Simulation summary

Within r²SCAN with HSE06 band edges, H substituting for S (H_{S}) in zinc-blende ZnS (best-case growth conditions for incorporation, μ_H = -0.71 eV and μ_S = -1.97 eV with the elemental standard states as zero) (remark: not checked against measurements) is found to have a formation energy at the VBM for charge state +1 of 0.37 eV, a formation energy at the VBM for charge state -1 of 5.30 eV, a formation energy at the VBM for charge state -2 of 9.13 eV and a defect formation enthalpy with the Fermi energy at midgap of 2.06 eV. Within r²SCAN+rVV10 with HSE06 band edges, a K interstitial defect (K_{i}) in cubic indium aluminum arsenide (In3AlAs4) (space group P-43m, cubic) (ordered phase of the alloy, optimal growth conditions for incorporation, K chemical potential -0.99 eV relative to its elemental reference) (remark: a lower state may be missing; not checked against measurements) is found to have a formation energy at the VBM for charge state +1 of 1.38 eV and a defect formation enthalpy with the Fermi energy at midgap of 1.90 eV. An Ag interstitial defect (Ag_{i}) in sellaite (MgF2) (under the most favourable growth conditions for the dopant, Δμ_Ag = 0 eV relative to the elemental phase) was studied in r²SCAN with HSE06 band edges (remark: a lower state may be missing; an unsure finite-size correction; not checked against measurements), where its formation energy at the VBM for charge state +3 equals -2.89 eV. Within r²SCAN with HSE06 band edges, a W interstitial defect (W_{i}) in orthorhombic Si2CN4 (space group Aea2, orthorhombic) (W chemical potential of -1.76 eV relative to its elemental reference) (remark: a lower state may be missing; the host itself is unstable; the chemical potentials are unsure; the defect may not keep this charge in a larger cell; an unsure finite-size correction; not checked against measurements) is found to have a formation energy at the VBM for charge state +4 of 1.96 eV. Interstitial Mn in cristobalite-like GeSe2 (space group I-42d) (in the growth that favours it most, with chemical potentials relative to the elements of -1.57 eV for Mn) was studied in r²SCAN+rVV10 with HSE06 band edges (remark: a lower state may be missing; not checked against measurements), where its formation energy at the VBM for charge state +2 equals -0.97 eV, its formation energy at the VBM for charge state +1 equals 0.41 eV, its formation energy at the VBM for charge state 0 equals 1.64 eV, its formation energy at the VBM for charge state -1 equals 3.60 eV, its formation energy at the VBM for charge state -2 equals 5.54 eV and its formation energy at the VBM for charge state -3 equals 7.85 eV. Within DFT-HSE06, K on Al's site in Al4Sb3As (space group P-43m) (an ordered alloy, with the pure elements as reservoirs) (remark: not converged with the cell's size; not checked against measurements) is found to have a formation energy at the VBM for charge state +1 of 2.73 eV. Sn substituting for In (Sn_{In}) in tetragonal indium aluminum phosphide (InAlP2) (space group P-4m2, tetragonal) (best-case growth conditions for incorporation, μ_Sn = 0 eV and μ_In = -0.65 eV with the elemental standard states as zero) was studied in r²SCAN with HSE06 band edges (remark: not checked against measurements), where its formation energy at the VBM for charge state +1 equals -0.99 eV, its formation energy at the VBM for charge state -1 equals 3.28 eV and its defect formation enthalpy with the Fermi energy at midgap equals 0.14 eV. Interstitial Ta in ScAl7N8 (space group Cm) (an ordered alloy, in the growth that favours it most, with chemical potentials relative to the elements of -0.43 eV for Ta) was studied in r²SCAN with HSE06 band edges (remark: a lower state may be missing; not converged with the cell's size; the host itself is unstable; the chemical potentials are unsure; not checked against measurements), where its formation energy at the VBM for charge state 0 equals 9.59 eV. A Si interstitial defect (Si_{i}) in MgAl2O4 spinel (space group Fd-3m, cubic) (under the most favourable growth conditions for the dopant, Δμ_Si = 0 eV relative to the elemental phase) was studied in r²SCAN with HSE06 band edges (remark: a lower state may be missing; an unsure finite-size correction; not checked against measurements), where its formation energy at the VBM for charge state +3 equals -5.12 eV. Interstitial Ag in GaAlSb2 (space group P-4m2) (an ordered alloy, in the growth that favours it most, with chemical potentials relative to the elements of 0 eV for Ag) was studied in r²SCAN+rVV10 with HSE06 band edges (remark: a lower state may be missing; the guest may have taken a host atom's site; not checked against measurements), where its formation energy at the VBM for charge state -1 equals 2.61 eV. Within r²SCAN with HSE06 band edges, a Co interstitial defect (Co_{i}) in hafnium zirconium oxide (HfZrO4) (space group P-1, triclinic) (ordered phase of the alloy, optimal growth conditions for incorporation, Co chemical potential 0 eV relative to its elemental reference) (remark: a lower state may be missing; the defect may not keep this charge in a larger cell; an unsure finite-size correction; not checked against measurements) is found to have a formation energy at the VBM for charge state +5 of -4.55 eV. Se substituting for Sb (Se_{Sb}) in tetragonal Al2SbAs (space group P-4m2, tetragonal) (chemically ordered alloy, growth conditions giving the lowest formation energy, Δμ(Se) = -1.65 eV, Δμ(Sb) = -0.48 eV with respect to elemental Se and Sb) was studied in r²SCAN+rVV10 with HSE06 band edges + a hydrogenic model with r²SCAN's band mass (remark: not checked against measurements), where its formation energy at the VBM for charge state 0 equals 0.74 eV.